* SiHCl3 + CH3CH(CH3)OH → SiCl3OCH(CH3)2 + H2 (gas-phase protonolysis): PBE0-D3(BJ)//ωB97X-D3(BJ) 298 K reaction enthalpy -101.4 kJ/mol
* gas-phase reaction Al(Me-amd)I2 → AlI2 + Me-amd, Me-amd: N,N'-dimethylacetamidinate: RPBE//PBE0-D3(BJ) (remark: not checked against measurements) ΔH_298K of reaction 412.1 kJ/mol
* the gas-phase reaction MoOCl4 + Si(OH)2(OSiH3)2 → Mo(OSi(OH)(OSiH3)2)(OH)Cl4, second reactant: a molecular model of a geminal silanol; surface modeled: silica: PBE0-D3(BJ)//ωB97X-D3(BJ) (remark: not checked against measurements) 298 K reaction enthalpy 26.2 kJ/mol
* gas-phase reaction SiI(CH3)3 → SiI(CH3)2 + CH3: RPBE//PBE0-D3(BJ) (remark: not checked against measurements) ΔH_298K of reaction 329.0 kJ/mol
* gas-phase reaction Ir(CH2CHCH2)(CO)3 → Ir(CH2CHCH2)(CO)2 + CO: optB88-vdW//PBE0-D3(BJ) (remark: not checked against measurements) ΔH_298K of reaction 76.0 kJ/mol
* the gas-phase oxidative addition Pt(CH2CHCH2)2 + HI → PtH(CH2CHCH2)2I: PBE0-D3(BJ)//ωB97X-D3(BJ) (remark: the same calculation in ωB97M-V missed its lab check on transition metals' reaction enthalpies; a species has a lower, rearranged form) 298 K reaction enthalpy -32.0 kJ/mol
* the gas-phase reaction Ir(acac)(chd) + H2 → IrH(chd) + Hacac, acac: acetylacetonato, chd: 1,3-cyclohexadiene: r²SCAN-D4//PBE0-D3(BJ) (remark: not checked against measurements) ΔH_298K for the reaction 161.3 kJ/mol
* gas-phase oxidative-addition pathway from PtCl2(CO) + CH3CH2I to Pt(C2H5)Cl2I(CO): ωB97M-V//ωB97X-D3(BJ) (remark: this method missed its lab check on transition metals' reaction enthalpies) 298 K reaction enthalpy -66.3 kJ/mol, ΔGr at 1 bar and 100 °C -0.7 kJ/mol, ΔGr at 1 bar and 200 °C 17.3 kJ/mol, ΔGr at 1 bar and 300 °C 35.0 kJ/mol, ΔGr at 1 bar and 400 °C 52.6 kJ/mol
* gas-phase addition pathway from WOF4 + SiH2Cl2 to W(SiH2ClO)ClF4: ωB97M-V//ωB97X-D3(BJ) (remark: not checked against measurements) 298 K reaction enthalpy -28.8 kJ/mol, ΔGr at 1 bar and 100 °C 29.7 kJ/mol, ΔGr at 1 bar and 200 °C 46.4 kJ/mol, ΔGr at 1 bar and 300 °C 63.0 kJ/mol, ΔGr at 1 bar and 400 °C 79.6 kJ/mol
* gas-phase reaction RuHBr2 → RuBr + HBr: CCSD(T)//PBE0-D3(BJ) (remark: not checked against measurements; spin-orbit coupling is treated only roughly; the program warned about an electronic state) ΔH_298K for the reaction 221.6 kJ/mol
* bimolecular gas-phase exchange IrF6 + SiH(CH3)3 → IrHF5 + SiF(CH3)3: r²SCAN-D4//ωB97X-D3(BJ) (remark: not checked against measurements; strong spin-orbit coupling is left out) 298 K reaction enthalpy -149.8 kJ/mol
* MoCl4 + Si2H6 → Mo(SiH3)Cl3 + SiH3Cl (silylation, gas phase): PBE0-D3(BJ)//ωB97X-D3(BJ) (remark: not checked against measurements) 298 K reaction enthalpy -3.8 kJ/mol
* gas-phase ligand exchange Pt(acac)2 + AlH(CH3)2 → PtH(acac) + Al(acac)(CH3)2, acac: acetylacetonate: PBE0-D3(BJ)//ωB97X-D3(BJ) (remark: not checked against measurements) 298 K reaction enthalpy -93.5 kJ/mol
* bimolecular gas-phase exchange NiCl2 + Al(CH3)3 → Ni(CH3)Cl + Al(CH3)2Cl: r²SCAN-D4//ωB97X-D3(BJ) (remark: not checked against measurements) 298 K reaction enthalpy -7.5 kJ/mol
* SiH2Cl2 + (CH3)3CNH2 → SiH2ClNHC(CH3)3 + HCl (gas-phase protonolysis): PW6B95-D3(BJ)//ωB97X-D3(BJ) 298 K reaction enthalpy 22.6 kJ/mol
* gas-phase reaction Ru(C6H6)(tmm) → Ru(tmm) + C6H6, tmm: trimethylenemethane: ωB97M-V//PBE0-D3(BJ) (remark: not checked against measurements; unsure, as CCSD(T) disagrees) ΔH_298K of reaction 278.6 kJ/mol
* the gas-phase silylation ZrCl4 + SiHCl3 → Zr(SiCl3)Cl3 + HCl: ωB97M-V//ωB97X-D3(BJ) (remark: not checked against measurements) 298 K reaction enthalpy 188.3 kJ/mol, ΔGr at 1 bar and 100 °C 189.9 kJ/mol, ΔGr at 1 bar and 200 °C 191.1 kJ/mol, ΔGr at 1 bar and 300 °C 192.4 kJ/mol, ΔGr at 1 bar and 400 °C 193.7 kJ/mol
* gas-phase reaction Al(C2H5)2Cl → Al(C2H5)2 + Cl: optB88-vdW//PBE0-D3(BJ) (remark: not checked against measurements) ΔH_298K of reaction 492.3 kJ/mol
* formation of SiHCl2 and CHF3 from SiH2Cl2 and CF3 via gas-phase abstraction: CCSD(T)//ωB97X-D3(BJ) 298 K reaction enthalpy -60.6 kJ/mol
* gas-phase reaction Zn(C2H5)Br → ZnHBr + C2H4: r²SCAN+rVV10//PBE0-D3(BJ) (remark: not checked against measurements) ΔH_298K of reaction 115.4 kJ/mol
* formation of WF5 and CH3F from WF6 and CH3 via gas-phase abstraction: PBE0-D3(BJ)//ωB97X-D3(BJ) (remark: the same calculation in ωB97M-V missed its lab check on transition metals' reaction enthalpies; strong spin-orbit coupling is left out) 298 K reaction enthalpy 36.1 kJ/mol
* the gas-phase protolysis Al(CH3)2Cl + H2O2 → Al(CH3)2(OOH) + HCl: CCSD(T)//ωB97X-D3(BJ) 298 K reaction enthalpy 11.6 kJ/mol
* gas-phase reaction In(vinyl)Cl2 → InHCl2 + C2H2: r²SCAN-D4//PBE0-D3(BJ) (remark: not checked against measurements) ΔH_298K for the reaction 172.8 kJ/mol
* gas-phase reaction PH2(NHMe) → PH3 + HN=CH2: PBE0-D3(BJ) (remark: not checked against measurements) ΔH_298K for the reaction 104.4 kJ/mol, ΔS of reaction at T = 298 K and p = 1 bar 144 J/(mol K)
* bimolecular gas-phase exchange IrH(CO)4 + SiH2Cl2 → IrCl(CO)4 + SiH3Cl: ωB97M-V//ωB97X-D3(BJ) (remark: not checked against measurements) 298 K reaction enthalpy 99.1 kJ/mol, ΔGr at 1 bar and 100 °C 100.3 kJ/mol, ΔGr at 1 bar and 200 °C 100.9 kJ/mol, ΔGr at 1 bar and 300 °C 101.4 kJ/mol, ΔGr at 1 bar and 400 °C 102.0 kJ/mol
* bimolecular gas-phase exchange NbF5 + Zn(C2H5)2 → Nb(C2H5)F4 + Zn(C2H5)F: ωB97M-V//ωB97X-D3(BJ) (remark: not checked against measurements) 298 K reaction enthalpy 32.6 kJ/mol, ΔGr at 1 bar and 100 °C 29.5 kJ/mol, ΔGr at 1 bar and 200 °C 28.4 kJ/mol, ΔGr at 1 bar and 300 °C 27.3 kJ/mol, ΔGr at 1 bar and 400 °C 26.2 kJ/mol
* gas-phase reaction Al(hfac)3 + H2O → Al(OH)(hfac)2 + Hhfac, hfac: hexafluoroacetylacetonato: r²SCAN-D4//PBE0-D3(BJ) (remark: not checked against measurements) ΔH_298K for the reaction 108.3 kJ/mol
* gas-phase reaction WOBr4 + H2 → W(O)HBr3 + HBr: r²SCAN-D4//PBE0-D3(BJ) (remark: not checked against measurements) ΔH_298K for the reaction 68.6 kJ/mol
* gas-phase reaction cyclo[CH(CH3)CH2CH2CH2CH2CH2] → cyclo[C(CH3)CH2CH2CH2CH2CH] + H2: optB88-vdW//PBE0-D3(BJ) (remark: not checked against measurements) ΔH_298K of reaction 97.8 kJ/mol
* gas-phase reaction Ge(iPr)4 → GeH(iPr)3 + propene: ωB97M(2)//PBE0-D3(BJ) (remark: not checked against measurements) ΔH_298K for the reaction 97.5 kJ/mol
* gas-phase reaction V(NEtMe)4 → V(NHMe)(NEtMe)3 + C2H4: ωB97M-V//PBE0-D3(BJ) (remark: not checked against measurements) ΔH_298K for the reaction 85.3 kJ/mol, ΔGr at 298 K and 1 bar 34 kJ/mol, ΔGr at 500 K and 1 bar -2 kJ/mol, ΔGr at 700 K and 1 bar -38 kJ/mol
* MoCl5 + HI → MoCl4I + HCl (gas-phase protonolysis): PW6B95-D3(BJ)//ωB97X-D3(BJ) (remark: the same calculation in ωB97M-V missed its lab check on transition metals' reaction enthalpies) 298 K reaction enthalpy -16.2 kJ/mol